Al(CH$_3$CH(CH$_2$)CH$_3$)2Cp adsorbate on the (110) face of NiAl terminated by aluminum and nickel by rev-vdW-DF2 (remark: some starts fell apart, so it may be short-lived) -> zero-point energy change on adsorption -0.05 eV, net Bader charge on the adsorbate -0.10 e, work function change on adsorption (one adsorbate per 1.64 nm²) -0.38 eV, highest harmonic wavenumber of the adsorbate 3136 cm-1
isolated neutral Be–Cl atom pair, chlorine projectile, beryllium target at rest, energies in the laboratory system, classical scattering by the repulsive branch of the lowest state identified by scalar-relativistic r²SCAN (remark: not checked against measurements) -> nuclear stopping cross section (at 493 eV) 289 eV Å², nuclear stopping cross section (at 1480 eV) 401 eV Å², nuclear stopping cross section (at 4934 eV) 520 eV Å², nuclear stopping cross section (at 14801 eV) 529 eV Å²
non-crystalline In–Ga–Zn oxide with [In]:[Ga]:[Zn] = 1:3:2, O atom (bonded to 2 Ga and 1 Zn; 2.81 Å from the defect) at an O vacancy holding one H (charge +1; as H on metal; the missing O was bonded to 2 Ga and 1 Zn; nearest metals Ga at 2.0 Å, Ga at 2.0 Å, Zn at 2.9 Å, Ga at 3.2 Å and Ga at 3.3 Å) by DFT (r2SCAN) (remark: not checked against measurements; a learned potential made the glass; without the cell's charged background, about 0.2 eV higher per unit of positive charge; with the core hole its sign may differ) -> initial-state O 1s binding-energy shift (relative to its element's mean in the defect-free film) 0.73 eV, initial-state O 1s binding-energy shift (relative to the same atom without the defect) 0.28 eV
isolated La atom dissolved in a-SiO$_2$ (OH:Si = 1:6), midgap Fermi level by DD-PBE0 on r²SCAN geometries (remark: not checked against measurements; the glass is a bond-switching model) -> most stable charge state 1 e
SiO$_2$ (amorphous), reaction Si-O + H2 → Si-H + H-O of one molecule with one Si-O bond, for one representative 1.63 Å Si–O bond, attacked Si coordinated by 4 O, leaving O by 2 Si, Si–O–Si angle 142° by rev-vdW-DF2 on r²SCAN+rVV10 geometries (remark: barely checked against measurements; a learned potential made the glass; probably about 0.2 eV too low, to judge by coupled cluster on molecules) -> transition-state energy (relative to the free gas and the empty glass) 2.63 eV, activation barrier (from the molecule's lowest state beside the bond) 2.76 eV
interface model of orthorhombic Hf$_{0.5}$Zr$_{0.5}$O$_2$(100) on a-Al$_2$O$_3$, O atom (bonded to 1 Al at 1.75 Å, 1 Zr at 2.12 Å and 1 Hf at 2.13 Å; at the interface) in a stack by HSE06 ΔSCF (remark: atoms' shifts narrowly missed their lab check; one small model of the interface; the alloy is an ordered stand-in) -> core-level O 1s binding-energy shift (relative to the mean line inside the orthorhombic Hf0.5Zr0.5O2) -0.08 eV
Ta_Ru at the Σ5 (310)[001] STGB of CsCl-type RuAl, energetically preferred site, 0.84 nm² of boundary area per solute atom by DFT (r2SCAN) -> shortest Ta-Ru distance from the solute 2.49 Å, shortest Ta-Al distance from the solute 2.62 Å, Voronoi volume of the Ta solute 15.9 Å³
InGaZnO4 (space group P2/m), S on O's site, Ga and Zn ordered in rows, charge +3, spin 1/2, on the O site with 3 In and 1 Zn at a mean 2.12 Å, about C1 symmetry, nucleus: O with 1 Zn at 2.02 Å, 2 In at 2.16 to 2.20 Å and 1 S at 2.27 Å, 2.27 Å from the atom with the most spin by DD-PBE0 on HSE06 geometries (remark: this charge is never the stable one) -> isotropic ¹⁷O hyperfine coupling a -93.1 MHz, axial ¹⁷O hyperfine coupling b (A∥ = a + 2b) -48.4 MHz, quadrupole coupling eQVzz/h of ¹⁷O -4.39 MHz, net spin on the atom (in its Voronoi cell) 0.300 electrons